Simulation summary

Cu$_{2}$SiS$_{3}$ (Cmc2$_{1}$, No. 36) | r²SCAN | lattice thermal conductivity in its best direction at 300 K by the Boltzmann equation in r2SCAN: 6.30 W/(m K)
Ba$_{4}$GeAs$_{4}$ (P$\bar{4}$3n, No. 218), temperature: 300 | r²SCAN | lattice thermal conductivity in its best direction at 300 K by the Boltzmann equation in r2SCAN: 1.26 W/(m K) | mean lattice thermal conductivity with one isotope of each element at 300 K by the Boltzmann equation in r2SCAN: 1.26 W/(m K) | share of the heat-carrying phonons' scattering that is by four-phonon collisions at 300 K by the Boltzmann equation in r2SCAN: 2.9 % | free path beyond which half of the heat is carried at 300 K by the Boltzmann equation in r2SCAN: 69.8 nm | lattice thermal conductivity along a at 300 K by the Boltzmann equation in r2SCAN: 1.26 W/(m K) | lattice thermal conductivity along b at 300 K by the Boltzmann equation in r2SCAN: 1.26 W/(m K)
BeSiS$_{3}$ (I$\bar{4}$2d, No. 122), temperature: 300 | r2SCAN+rVV10 | lattice thermal conductivity in its best direction at 300 K by the Boltzmann equation in r2SCAN: 19.25 W/(m K) | mean lattice thermal conductivity with one isotope of each element at 300 K by the Boltzmann equation in r2SCAN: 19.66 W/(m K) | share of the heat-carrying phonons' scattering that is by four-phonon collisions at 300 K by the Boltzmann equation in r2SCAN: 5.1 % | free path beyond which half of the heat is carried at 300 K by the Boltzmann equation in r2SCAN: 101.9 nm | lattice thermal conductivity along a at 300 K by the Boltzmann equation in r2SCAN: 19.25 W/(m K) | lattice thermal conductivity along b at 300 K by the Boltzmann equation in r2SCAN: 19.25 W/(m K)
ZnBe$_{2}$Te$_{3}$ (Imm2, No. 44), temperature: 300 | r²SCAN | lattice thermal conductivity in its best direction at 300 K by the Boltzmann equation in r2SCAN: 24.04 W/(m K) | mean lattice thermal conductivity with one isotope of each element at 300 K by the Boltzmann equation in r2SCAN: 22.74 W/(m K) | share of the heat-carrying phonons' scattering that is by four-phonon collisions at 300 K by the Boltzmann equation in r2SCAN: 8.0 % | free path beyond which half of the heat is carried at 300 K by the Boltzmann equation in r2SCAN: 148.2 nm | lattice thermal conductivity along a at 300 K by the Boltzmann equation in r2SCAN: 18.24 W/(m K) | lattice thermal conductivity along b at 300 K by the Boltzmann equation in r2SCAN: 24.04 W/(m K)
Ag$_{2}$GaAlTe$_{4}$ (I$\bar{4}$2m, No. 121), temperature: 300 | r2SCAN+rVV10 | lattice thermal conductivity in its best direction at 300 K by the Boltzmann equation in r2SCAN: 2.12 W/(m K) | mean lattice thermal conductivity with one isotope of each element at 300 K by the Boltzmann equation in r2SCAN: 1.82 W/(m K) | share of the heat-carrying phonons' scattering that is by four-phonon collisions at 300 K by the Boltzmann equation in r2SCAN: 25.6 % | free path beyond which half of the heat is carried at 300 K by the Boltzmann equation in r2SCAN: 13.6 nm | lattice thermal conductivity along a at 300 K by the Boltzmann equation in r2SCAN: 2.12 W/(m K) | lattice thermal conductivity along b at 300 K by the Boltzmann equation in r2SCAN: 2.12 W/(m K)
VO (Pmmn, No. 59), temperature: 300, grain: 20 | r²SCAN (remark: without scattering by spins) | lattice thermal conductivity in its best direction at 300 K by the Boltzmann equation in r2SCAN: 57.56 W/(m K) | mean lattice thermal conductivity with one isotope of each element at 300 K by the Boltzmann equation in r2SCAN: 48.09 W/(m K) | lattice thermal conductivity along a at 300 K by the Boltzmann equation in r2SCAN: 57.56 W/(m K) | lattice thermal conductivity along b at 300 K by the Boltzmann equation in r2SCAN: 49.19 W/(m K) | lattice thermal conductivity along c at 300 K by the Boltzmann equation in r2SCAN: 37.41 W/(m K)
LiMg$_{2}$AlS$_{4}$ (I$\bar{4}$, No. 82), temperature: 300 | r²SCAN | lattice thermal conductivity in its best direction at 300 K by the Boltzmann equation in r2SCAN: 19.07 W/(m K) | mean lattice thermal conductivity with one isotope of each element at 300 K by the Boltzmann equation in r2SCAN: 18.55 W/(m K) | share of the heat-carrying phonons' scattering that is by four-phonon collisions at 300 K by the Boltzmann equation in r2SCAN: 8.7 % | free path beyond which half of the heat is carried at 300 K by the Boltzmann equation in r2SCAN: 95.3 nm | lattice thermal conductivity along a at 300 K by the Boltzmann equation in r2SCAN: 19.07 W/(m K) | lattice thermal conductivity along b at 300 K by the Boltzmann equation in r2SCAN: 19.07 W/(m K)
ThCeON2 (No. 156), temperature: 300 | r²SCAN | lattice thermal conductivity in its best direction at 300 K by the Boltzmann equation in r2SCAN: 5.19 W/(m K) | mean lattice thermal conductivity with one isotope of each element at 300 K by the Boltzmann equation in r2SCAN: 4.87 W/(m K) | share of the heat-carrying phonons' scattering that is by four-phonon collisions at 300 K by the Boltzmann equation in r2SCAN: 10.0 % | free path beyond which half of the heat is carried at 300 K by the Boltzmann equation in r2SCAN: 22.6 nm | lattice thermal conductivity along a at 300 K by the Boltzmann equation in r2SCAN: 5.19 W/(m K) | lattice thermal conductivity along b at 300 K by the Boltzmann equation in r2SCAN: 5.19 W/(m K)
LaAlTeO$_{6}$ (P312, No. 149), temperature: 300 | r²SCAN | lattice thermal conductivity in its best direction at 300 K by the Boltzmann equation in r2SCAN: 8.82 W/(m K) | mean lattice thermal conductivity with one isotope of each element at 300 K by the Boltzmann equation in r2SCAN: 8.34 W/(m K) | share of the heat-carrying phonons' scattering that is by four-phonon collisions at 300 K by the Boltzmann equation in r2SCAN: 3.9 % | free path beyond which half of the heat is carried at 300 K by the Boltzmann equation in r2SCAN: 29.6 nm | lattice thermal conductivity along a at 300 K by the Boltzmann equation in r2SCAN: 8.82 W/(m K) | lattice thermal conductivity along b at 300 K by the Boltzmann equation in r2SCAN: 8.82 W/(m K)
ordered Zr$_{0.5}$Ti$_{0.5}$O$_{2}$ (P2/c, No. 13), temperature: 300 | r²SCAN | lattice thermal conductivity in its best direction at 300 K by the Boltzmann equation in r2SCAN: 8.10 W/(m K) | mean lattice thermal conductivity with one isotope of each element at 300 K by the Boltzmann equation in r2SCAN: 6.51 W/(m K) | share of the heat-carrying phonons' scattering that is by four-phonon collisions at 300 K by the Boltzmann equation in r2SCAN: 5.9 % | free path beyond which half of the heat is carried at 300 K by the Boltzmann equation in r2SCAN: 13.5 nm | lattice thermal conductivity along a at 300 K by the Boltzmann equation in r2SCAN: 6.93 W/(m K) | lattice thermal conductivity along b at 300 K by the Boltzmann equation in r2SCAN: 4.65 W/(m K)
ordered Ga$_{0.25}$Al$_{0.75}$As (P$\bar{4}$3m, No. 215), temperature: 300 | r²SCAN | lattice thermal conductivity in its best direction at 300 K by the Boltzmann equation in r2SCAN: 48.48 W/(m K) | mean lattice thermal conductivity with one isotope of each element at 300 K by the Boltzmann equation in r2SCAN: 49.27 W/(m K) | share of the heat-carrying phonons' scattering that is by four-phonon collisions at 300 K by the Boltzmann equation in r2SCAN: 11.2 % | free path beyond which half of the heat is carried at 300 K by the Boltzmann equation in r2SCAN: 293.0 nm | lattice thermal conductivity along a at 300 K by the Boltzmann equation in r2SCAN: 48.48 W/(m K) | lattice thermal conductivity along b at 300 K by the Boltzmann equation in r2SCAN: 48.48 W/(m K)
Al$_{6}$TeO$_{12}$ (C2/m, No. 12) | r²SCAN | lattice thermal conductivity in its best direction at 300 K by the Boltzmann equation in r2SCAN: 15.27 W/(m K)
ZB GaAs | r²SCAN | lattice thermal conductivity in its best direction at 300 K by the Boltzmann equation in r2SCAN: 44.31 W/(m K)
GaAlSnO5 (Cm), temperature: 300, grain: 20 | r²SCAN | lattice thermal conductivity in its best direction at 300 K by the Boltzmann equation in r2SCAN: 31.24 W/(m K) | mean lattice thermal conductivity with one isotope of each element at 300 K by the Boltzmann equation in r2SCAN: 18.76 W/(m K) | share of the heat-carrying phonons' scattering that is by four-phonon collisions at 300 K by the Boltzmann equation in r2SCAN: 5.1 % | free path beyond which half of the heat is carried at 300 K by the Boltzmann equation in r2SCAN: 53.9 nm | lattice thermal conductivity along a at 300 K by the Boltzmann equation in r2SCAN: 11.80 W/(m K) | lattice thermal conductivity along b at 300 K by the Boltzmann equation in r2SCAN: 31.24 W/(m K)
ordered Sn$_{0.5}$Ge$_{0.5}$Te (R3m, No. 160) | r2SCAN+rVV10 | lattice thermal conductivity in its best direction at 300 K by the Boltzmann equation in r2SCAN: 4.61 W/(m K)
Pb2DyTaO6 (P21/c), temperature: 300 | r²SCAN | lattice thermal conductivity in its best direction at 300 K by the Boltzmann equation in r2SCAN: 1.20 W/(m K) | mean lattice thermal conductivity with one isotope of each element at 300 K by the Boltzmann equation in r2SCAN: 1.06 W/(m K) | share of the heat-carrying phonons' scattering that is by four-phonon collisions at 300 K by the Boltzmann equation in r2SCAN: 21.1 % | free path beyond which half of the heat is carried at 300 K by the Boltzmann equation in r2SCAN: 8.2 nm | lattice thermal conductivity along a at 300 K by the Boltzmann equation in r2SCAN: 1.16 W/(m K) | lattice thermal conductivity along b at 300 K by the Boltzmann equation in r2SCAN: 0.91 W/(m K)
HfZr2N4 (C2/m), temperature: 300 | r²SCAN | lattice thermal conductivity in its best direction at 300 K by the Boltzmann equation in r2SCAN: 14.72 W/(m K) | mean lattice thermal conductivity with one isotope of each element at 300 K by the Boltzmann equation in r2SCAN: 9.44 W/(m K) | share of the heat-carrying phonons' scattering that is by four-phonon collisions at 300 K by the Boltzmann equation in r2SCAN: 11.7 % | free path beyond which half of the heat is carried at 300 K by the Boltzmann equation in r2SCAN: 12.6 nm | lattice thermal conductivity along a at 300 K by the Boltzmann equation in r2SCAN: 7.19 W/(m K) | lattice thermal conductivity along b at 300 K by the Boltzmann equation in r2SCAN: 14.72 W/(m K)
ZnGaON (P3m1), temperature: 300, grain: 20 | r²SCAN | lattice thermal conductivity in its best direction at 300 K by the Boltzmann equation in r2SCAN: 73.33 W/(m K) | mean lattice thermal conductivity with one isotope of each element at 300 K by the Boltzmann equation in r2SCAN: 75.36 W/(m K) | share of the heat-carrying phonons' scattering that is by four-phonon collisions at 300 K by the Boltzmann equation in r2SCAN: 7.0 % | free path beyond which half of the heat is carried at 300 K by the Boltzmann equation in r2SCAN: 366.6 nm | lattice thermal conductivity along a at 300 K by the Boltzmann equation in r2SCAN: 73.33 W/(m K) | lattice thermal conductivity along b at 300 K by the Boltzmann equation in r2SCAN: 73.33 W/(m K)
BeAl$_{2}$SiN$_{4}$ (I$\bar{4}$, No. 82), temperature: 300, grain: 20 | r2SCAN+rVV10 | lattice thermal conductivity in its best direction at 300 K by the Boltzmann equation in r2SCAN: 142.03 W/(m K) | mean lattice thermal conductivity with one isotope of each element at 300 K by the Boltzmann equation in r2SCAN: 139.42 W/(m K) | share of the heat-carrying phonons' scattering that is by four-phonon collisions at 300 K by the Boltzmann equation in r2SCAN: 1.6 % | free path beyond which half of the heat is carried at 300 K by the Boltzmann equation in r2SCAN: 188.0 nm | lattice thermal conductivity along a at 300 K by the Boltzmann equation in r2SCAN: 142.03 W/(m K) | lattice thermal conductivity along b at 300 K by the Boltzmann equation in r2SCAN: 142.03 W/(m K)
CaB$_{2}$C$_{2}$ (I4/mcm, No. 140), temperature: 300 | r²SCAN | lattice thermal conductivity in its best direction at 300 K by the Boltzmann equation in r2SCAN: 44.65 W/(m K) | mean lattice thermal conductivity with one isotope of each element at 300 K by the Boltzmann equation in r2SCAN: 38.97 W/(m K) | share of the heat-carrying phonons' scattering that is by four-phonon collisions at 300 K by the Boltzmann equation in r2SCAN: 8.0 % | free path beyond which half of the heat is carried at 300 K by the Boltzmann equation in r2SCAN: 27.7 nm | lattice thermal conductivity along a at 300 K by the Boltzmann equation in r2SCAN: 44.65 W/(m K) | lattice thermal conductivity along b at 300 K by the Boltzmann equation in r2SCAN: 44.65 W/(m K)
Be$_{2}$BO$_{2}$(BO$_{3}$) (Ima2, No. 46), temperature: 300 | r²SCAN | lattice thermal conductivity in its best direction at 300 K by the Boltzmann equation in r2SCAN: 28.47 W/(m K) | mean lattice thermal conductivity with one isotope of each element at 300 K by the Boltzmann equation in r2SCAN: 19.35 W/(m K) | share of the heat-carrying phonons' scattering that is by four-phonon collisions at 300 K by the Boltzmann equation in r2SCAN: 12.3 % | free path beyond which half of the heat is carried at 300 K by the Boltzmann equation in r2SCAN: 28.1 nm | lattice thermal conductivity along a at 300 K by the Boltzmann equation in r2SCAN: 9.84 W/(m K) | lattice thermal conductivity along b at 300 K by the Boltzmann equation in r2SCAN: 18.93 W/(m K)
Rb$_{2}$HgZn$_{2}$GeTe$_{6}$ (C2/c, No. 15), temperature: 300 | r2SCAN+rVV10 | lattice thermal conductivity in its best direction at 300 K by the Boltzmann equation in r2SCAN: 0.33 W/(m K) | mean lattice thermal conductivity with one isotope of each element at 300 K by the Boltzmann equation in r2SCAN: 0.29 W/(m K) | share of the heat-carrying phonons' scattering that is by four-phonon collisions at 300 K by the Boltzmann equation in r2SCAN: 22.2 % | free path beyond which half of the heat is carried at 300 K by the Boltzmann equation in r2SCAN: 6.5 nm | lattice thermal conductivity along a at 300 K by the Boltzmann equation in r2SCAN: 0.33 W/(m K) | lattice thermal conductivity along b at 300 K by the Boltzmann equation in r2SCAN: 0.33 W/(m K)
BiCdI$_{2}$ (P$\bar{3}$m1, No. 164), temperature: 300 | r2SCAN+rVV10 | lattice thermal conductivity in its best direction at 300 K by the Boltzmann equation in r2SCAN: 1.25 W/(m K) | mean lattice thermal conductivity with one isotope of each element at 300 K by the Boltzmann equation in r2SCAN: 0.92 W/(m K) | share of the heat-carrying phonons' scattering that is by four-phonon collisions at 300 K by the Boltzmann equation in r2SCAN: 13.0 % | free path beyond which half of the heat is carried at 300 K by the Boltzmann equation in r2SCAN: 10.6 nm | lattice thermal conductivity along a at 300 K by the Boltzmann equation in r2SCAN: 1.25 W/(m K) | lattice thermal conductivity along b at 300 K by the Boltzmann equation in r2SCAN: 1.25 W/(m K)
YTiSbO$_{6}$ (P312, No. 149), temperature: 300 | r²SCAN | lattice thermal conductivity in its best direction at 300 K by the Boltzmann equation in r2SCAN: 8.94 W/(m K) | mean lattice thermal conductivity with one isotope of each element at 300 K by the Boltzmann equation in r2SCAN: 8.46 W/(m K) | share of the heat-carrying phonons' scattering that is by four-phonon collisions at 300 K by the Boltzmann equation in r2SCAN: 3.5 % | free path beyond which half of the heat is carried at 300 K by the Boltzmann equation in r2SCAN: 38.1 nm | lattice thermal conductivity along a at 300 K by the Boltzmann equation in r2SCAN: 8.94 W/(m K) | lattice thermal conductivity along b at 300 K by the Boltzmann equation in r2SCAN: 8.94 W/(m K)